Simulation summary

With r2SCAN, we obtain for La2PtP2 (P63/mmc) (remark: metallic, and in good metals electrons carry most of the heat) a bulk over shear modulus of 2.26, a longitudinal sound speed of 4.64 km/s, a transverse sound speed of 2.45 km/s, a mean sound speed of 2.74 km/s, a Debye temperature of 283 K and a minimum lattice thermal conductivity of 0.64 W/(m K). With r2SCAN, we obtain for Sc2TiZnC (P4/mmm) (remark: metallic, and in good metals electrons carry most of the heat) a bulk over shear modulus of 1.26, a longitudinal sound speed of 7.47 km/s, a transverse sound speed of 4.64 km/s, a mean sound speed of 5.11 km/s, a Debye temperature of 595 K and a minimum lattice thermal conductivity of 1.4 W/(m K). With r2SCAN, we obtain for Pt2CuGe (Cmcm) (remark: metallic, and in good metals electrons carry most of the heat) a bulk over shear modulus of 3.49, a longitudinal sound speed of 4.23 km/s, a transverse sound speed of 1.93 km/s, a mean sound speed of 2.17 km/s, a Debye temperature of 261 K and a minimum lattice thermal conductivity of 0.74 W/(m K). In experiments on GaSb (F-43m), the longitudinal speed of sound is 4.26 km/s (298 K) and the transverse speed of sound is 2.52 km/s. In experiments on GaSb (zincblende, F-43m), the Debye temperature is 266 K (300 K). Calculations on 2H-GaSb with r2SCAN+rVV10 yield a bulk over shear modulus of 1.60, a longitudinal sound speed of 4.27 km/s, a transverse sound speed of 2.49 km/s, a mean sound speed of 2.77 km/s, a Debye temperature of 270 K and a minimum lattice thermal conductivity of 0.55 W/(m K). Calculations on Cr4V2O9 (P-3c1) with r2SCAN+U yield a bulk over shear modulus of 2.46, a longitudinal sound speed of 8.36 km/s, a transverse sound speed of 4.29 km/s, a mean sound speed of 4.81 km/s, a Debye temperature of 667 K and a minimum lattice thermal conductivity of 2.0 W/(m K). Calculations on BaMg2V2O8 (I41/acd) with r2SCAN yield a bulk over shear modulus of 1.73, a longitudinal sound speed of 6.23 km/s, a transverse sound speed of 3.56 km/s, a mean sound speed of 3.95 km/s, a Debye temperature of 507 K and a minimum lattice thermal conductivity of 1.4 W/(m K). With r2SCAN, we obtain for TmCoC2 (Amm2) (remark: metallic, and in good metals electrons carry most of the heat) a bulk over shear modulus of 1.75, a longitudinal sound speed of 6.03 km/s, a transverse sound speed of 3.43 km/s, a mean sound speed of 3.82 km/s, a Debye temperature of 504 K and a minimum lattice thermal conductivity of 1.4 W/(m K). With r2SCAN, we obtain for Ba2PdIn3 (Cm) (remark: metallic, and in good metals electrons carry most of the heat) a bulk over shear modulus of 2.45, a longitudinal sound speed of 2.87 km/s, a transverse sound speed of 1.48 km/s, a mean sound speed of 1.65 km/s, a Debye temperature of 157 K and a minimum lattice thermal conductivity of 0.33 W/(m K).